When KAg$_3$Te$_2$ (potassium silver telluride) [C2/m] is calculated with r2SCAN with spin–orbit coupling, the SOC-corrected r2SCAN band gap is 0.50 eV.

When MgNb$_2$O$_4$ (magnesium niobium oxide) [Pbcm] is calculated with r2SCAN meta-GGA, the m$_h$* along c is 0.68 m_e, the hole effective mass along the a axis is 0.69 m_e and the hole eff. mass (b direction) is 0.94 m_e.